Computed values

CrBO3 (#167) by r²SCAN+U → density 4.24 g cm⁻³, energy above the convex hull of competing phases -47 meV atom⁻¹
EuBeSi (#194) by r²SCAN+rVV10 → density 5.39 g cm⁻³, E_coh per atom 4.18 eV per atom, density of states at the Fermi energy 0.852 per eV per atom
BaTcO3 (P63/mmc) by r2SCAN meta-GGA → density 6.33 g cm⁻³, energy above the convex hull of competing phases 101 meV atom⁻¹, E_coh per atom 5.68 eV per atom
Ni3O4 (#74) by r²SCAN+U+rVV10 → density 5.88 g cm⁻³, energy above the convex hull of competing phases 55 meV atom⁻¹, density of states at the Fermi energy 0.34 per eV per atom
Ge2As2Te5 (P-3m1) by r²SCAN+rVV10 → density 6.21 g cm⁻³, energy above the convex hull of competing phases 18 meV atom⁻¹, E_coh per atom 2.99 eV per atom, density of states at the Fermi energy 0.07 per eV per atom; vs experiment: density 6.3 g/cm³ (trigonal, X-ray density)
LaTh2O4N (#160) by r2SCAN meta-GGA → density 9.02 g cm⁻³, energy above the convex hull of competing phases 23 meV atom⁻¹, E_coh per atom 7.48 eV per atom
SnCl2 (P3) by optB86b-vdW → density 4.12 g cm⁻³, energy above the convex hull of competing phases 14 meV atom⁻¹; vs experiment: SnCl2 (Pnma): density 3.95 g/cm³ (given as specific gravity)
NbWO5Cl (#4) by r²SCAN+rVV10 → density 5.07 g cm⁻³, energy above the convex hull of competing phases 18 meV atom⁻¹, E_coh per atom 6.26 eV per atom
Ba3VO5 (#140) by r²SCAN+U → density 5.74 g cm⁻³, energy above the convex hull of competing phases -12 meV atom⁻¹
Ni2AuIn4Ga (#166) by r2SCAN meta-GGA → density 9.29 g cm⁻³, energy above the convex hull of competing phases 60 meV atom⁻¹, E_coh per atom 3.38 eV per atom, density of states at the Fermi energy 0.30 per eV per atom
CaCuO2 (#63) by r2SCAN meta-GGA → density 4.52 g cm⁻³, energy above the convex hull of competing phases 18 meV atom⁻¹, E_coh per atom 4.91 eV per atom
TeO2 (#152) by r2SCAN meta-GGA → density 5.60 g cm⁻³, energy above the convex hull of competing phases -61 meV atom⁻¹, E_coh per atom 3.71 eV per atom; vs experiment: TeO2 (P41212): cohesive energy 241.8 kcal/mol, or 3.495 eV per atom; TeO2 (paratellurite, P41212): density 5.9 g/cm³ (single crystal, 293 K)
NiCoCl4 (#74) by r²SCAN+U → density 3.43 g cm⁻³, energy above the convex hull of competing phases 9 meV atom⁻¹
Cu2AuGa (P4/nmm) by r2SCAN meta-GGA → density 11.87 g cm⁻³, E_coh per atom 3.58 eV per atom, density of states at the Fermi energy 0.278 per eV per atom
KAuHfTe3 (#63) by r2SCAN meta-GGA → density 7.25 g cm⁻³, energy above the convex hull of competing phases 39 meV atom⁻¹, E_coh per atom 3.75 eV per atom, density of states at the Fermi energy 0.07 per eV per atom
Ba2OSe (#129) by r²SCAN+rVV10 → density 5.28 g cm⁻³, energy above the convex hull of competing phases 29 meV atom⁻¹, E_coh per atom 5.08 eV per atom
Fe2O3 (#36) by r²SCAN+U → density 3.33 g cm⁻³; vs experiment: Fe2O3 (hematite, R-3c): density 5.26 g/cm³ (from specific gravity)
KMnO4 (#62), nonmagnetic calculation by r²SCAN+U → density 2.79 g cm⁻³; vs experiment: KMnO4 (orthorhombic, Pnma): density 2703 kg/m³, or 2.703 g/cm³ (298 K)
LiRhF4 (#14) by r²SCAN+rVV10 → density 4.80 g cm⁻³, energy above the convex hull of competing phases 11 meV atom⁻¹, E_coh per atom 4.12 eV per atom
Eu2Ru3IrAs4 (#21) by r2SCAN meta-GGA → density 9.49 g cm⁻³, energy above the convex hull of competing phases 1 meV atom⁻¹, E_coh per atom 4.97 eV per atom, density of states at the Fermi energy 0.47 per eV per atom
SrIr2ZnIn2 (P6/mmm) by r2SCAN meta-GGA → density 10.40 g cm⁻³, energy above the convex hull of competing phases 93 meV atom⁻¹, E_coh per atom 4.05 eV per atom, density of states at the Fermi energy 0.44 per eV per atom
Ta2Ni3Si Laves phase by DFT (PBEsol) → density 12.41 g cm⁻³, density of states at the Fermi energy 1.30 per eV per atom
NaLi3Au2Bi2 (Pm) by DFT (PBE) → density 7.70 g cm⁻³, energy above the convex hull of competing phases 44 meV atom⁻¹, E_coh per atom 2.53 eV per atom, density of states at the Fermi energy 0.07 per eV per atom
Ti2TaO6 (#136) by r2SCAN meta-GGA → density 6.26 g cm⁻³, energy above the convex hull of competing phases -6 meV atom⁻¹, E_coh per atom 7.03 eV per atom, density of states at the Fermi energy 0.16 per eV per atom